Simulation summary

When C₃₀H₂₀Co₂N₆O₈ (P1̄) is calculated with HSE06, the computed layer band gap is 2.99 eV.